Computed values

CsKCd2Sb2 (11-20) (P-3m1) (4.8 Å thick film) was studied in HISS, where its electron affinity equals 1.98 eV.

Within HSEsol, Zn3S2Te (100) (Imm2) (9.9 Å thick film) is found to have an electron affinity of 3.31 eV.

Within DFT (PBEsol), Sr4SSe3 (110) (P2/c) (11.0 Å thick film) is found to have an electron affinity of 2.36 eV.

Within HSE06 hybrid DFT, In4AlPSb4 (010) (Imm2) (11.2 Å thick film) is found to have an electron affinity of 3.87 eV.